DFT results

Within transition-state theory on optB88-vdW//r2SCAN+rVV10, HfCl4 adsorbed on a full inhibitor layer of 1,3-diisopropylimidazol-2-ylidene (bound by IiPr → C9H15N2* + ½ H2; 1.3 per nm²), less one molecule per cell, on clean W(110) (1.48 nm² supercell) (remark: not checked against measurements; with estimated vibrations) is found to have an Arrhenius E_des for intact molecular desorption at 250 °C of 2.88 eV, a log10 k_des (k_des in s⁻¹) for desorption of the intact molecule at 150 °C of -16.0, a log10 k_des (k_des in s⁻¹) for desorption of the intact molecule at 250 °C of -9.4 and a log10 k_des (k_des in s⁻¹) for desorption of the intact molecule at 350 °C of -5.0. Tricarbonyl(trimethylenemethane)ruthenium adsorbed on a full inhibitor layer of pivalic acid (bound by tBuCOOH + OH* → C5H9O2* + H2O; 2.8 per nm²), less one molecule per cell, on OH-terminated amorphous SiO₂ (4.1 OH nm⁻²) (1.45 nm² supercell) was studied in transition-state theory on optB88-vdW//r2SCAN+rVV10 (remark: not checked against measurements; one patch of a glass that a learned potential made; the slab has a lower form; with estimated vibrations), where its Arrhenius E_des for intact molecular desorption at 250 °C equals 0.85 eV, its log10 k_des (k_des in s⁻¹) for desorption of the intact molecule at 150 °C equals 7.4, its log10 k_des (k_des in s⁻¹) for desorption of the intact molecule at 250 °C equals 9.4 and its log10 k_des (k_des in s⁻¹) for desorption of the intact molecule at 350 °C equals 10.7. Tetrakis(dimethylamido)hafnium adsorbed on hydroxylated m-HfO₂(1̄11) (2.3 terminal OH/nm², 2.3 bridging OH/nm²) (1.31 nm² supercell) was studied in transition-state theory on ωB97M-V//r2SCAN+rVV10 (remark: not checked against measurements), where its Arrhenius E_des for intact molecular desorption at 250 °C equals 3.16 eV, its log10 k_des (k_des in s⁻¹) for desorption of the intact molecule at 150 °C equals -12.4, its log10 k_des (k_des in s⁻¹) for desorption of the intact molecule at 250 °C equals -5.2, its log10 k_des (k_des in s⁻¹) for desorption of the intact molecule at 350 °C equals -0.3 and its log10 k_des (k_des in s⁻¹) for desorption of the intact molecule at 450 °C equals 3.2. Within transition-state theory on optB88-vdW//r2SCAN+rVV10, HfCl4 adsorbed on a full inhibitor layer of 1,2,4-triazole (bound by triazole → C2H2N3* + ½ H2; 5.4 per nm²) on clean Cu(111) (1.48 nm² supercell) (remark: not checked against measurements; with estimated vibrations) is found to have an Arrhenius E_des for intact molecular desorption at 250 °C of 1.64 eV, a log10 k_des (k_des in s⁻¹) for desorption of the intact molecule at 150 °C of -2.7, a log10 k_des (k_des in s⁻¹) for desorption of the intact molecule at 250 °C of 1.1 and a log10 k_des (k_des in s⁻¹) for desorption of the intact molecule at 350 °C of 3.6. Within transition-state theory on optB88-vdW//r2SCAN+rVV10, tricarbonyl(trimethylenemethane)ruthenium adsorbed on TiN(111) + 1 ML O (next-layer N sites) + 1/3 ML H (on O) (0.93 nm² supercell) (remark: not checked against measurements) is found to have an Arrhenius E_des for intact molecular desorption at 250 °C of 0.69 eV, a log10 k_des (k_des in s⁻¹) for desorption of the intact molecule at 150 °C of 8.9, a log10 k_des (k_des in s⁻¹) for desorption of the intact molecule at 250 °C of 10.5, a log10 k_des (k_des in s⁻¹) for desorption of the intact molecule at 350 °C of 11.6 and a log10 k_des (k_des in s⁻¹) for desorption of the intact molecule at 450 °C of 12.3. Within transition-state theory on optB88-vdW//r2SCAN+rVV10, MoO2Cl2 adsorbed on a full inhibitor layer of trimethylamine (bound by NMe3 → C3H8N* + ½ H2; 3.3 per nm²), less one molecule per cell, on clean Mo(110) (1.54 nm² supercell) (remark: not checked against measurements; a better pose may have been missed; its electronic state is in doubt; with estimated vibrations) is found to have an Arrhenius E_des for intact molecular desorption at 400 °C of 4.05 eV, a log10 k_des (k_des in s⁻¹) for desorption of the intact molecule at 250 °C of -20.9, a log10 k_des (k_des in s⁻¹) for desorption of the intact molecule at 400 °C of -12.2 and a log10 k_des (k_des in s⁻¹) for desorption of the intact molecule at 550 °C of -6.7. Tetrakis(dimethylamido)hafnium adsorbed on a full inhibitor layer of N,N-dimethylaniline (bound by PhNMe2 → C8H10N* + ½ H2; 1.9 per nm²), less one molecule per cell, on clean Ru(0001) (1.57 nm² supercell) was studied in transition-state theory on optB88-vdW//r2SCAN+rVV10 (remark: not checked against measurements; with estimated vibrations), where its Arrhenius E_des for intact molecular desorption at 250 °C equals 2.08 eV, its log10 k_des (k_des in s⁻¹) for desorption of the intact molecule at 150 °C equals -1.2, its log10 k_des (k_des in s⁻¹) for desorption of the intact molecule at 250 °C equals 3.5 and its log10 k_des (k_des in s⁻¹) for desorption of the intact molecule at 350 °C equals 6.7. Within transition-state theory on optB88-vdW//r2SCAN+rVV10, tetrakis(ethylmethylamido)hafnium adsorbed on amorphous Si2N2O with 1.7 NH2, 3.4 OH and 3.4 NH per nm² (1.18 nm² cell) (remark: not checked against measurements; crowded by its periodic images; one patch of a glass that a learned potential made; the slab has a lower form) is found to have an Arrhenius E_des for intact molecular desorption at 250 °C of 1.47 eV, a log10 k_des (k_des in s⁻¹) for desorption of the intact molecule at 150 °C of 4.8, a log10 k_des (k_des in s⁻¹) for desorption of the intact molecule at 250 °C of 8.2, a log10 k_des (k_des in s⁻¹) for desorption of the intact molecule at 350 °C of 10.5 and a log10 k_des (k_des in s⁻¹) for desorption of the intact molecule at 450 °C of 12.1. RuO4 adsorbed on β-Si3N4(0001) with 6.0 OH and 6.0 NH per nm² (1.50 nm² cell) was studied in transition-state theory on HSE06-D3(BJ)//r2SCAN+rVV10 (remark: not checked against measurements; the slab has a lower form), where its Arrhenius E_des for intact molecular desorption at 250 °C equals 0.38 eV, its log10 k_des (k_des in s⁻¹) for desorption of the intact molecule at 150 °C equals 10.8, its log10 k_des (k_des in s⁻¹) for desorption of the intact molecule at 250 °C equals 11.7, its log10 k_des (k_des in s⁻¹) for desorption of the intact molecule at 350 °C equals 12.2 and its log10 k_des (k_des in s⁻¹) for desorption of the intact molecule at 450 °C equals 12.6. GeCl4 adsorbed on OH-terminated amorphous Al₂O₃ (7.2 OH nm⁻²) (1.11 nm² supercell) was studied in transition-state theory on rev-vdW-DF2//r2SCAN+rVV10 (remark: not checked against measurements; includes a surface proton's move; one patch of a glass that a learned potential made; the slab has a lower form), where its Arrhenius E_des for intact molecular desorption at 250 °C equals 0.57 eV, its log10 k_des (k_des in s⁻¹) for desorption of the intact molecule at 150 °C equals 10.3, its log10 k_des (k_des in s⁻¹) for desorption of the intact molecule at 250 °C equals 11.6, its log10 k_des (k_des in s⁻¹) for desorption of the intact molecule at 350 °C equals 12.5 and its log10 k_des (k_des in s⁻¹) for desorption of the intact molecule at 450 °C equals 13.1.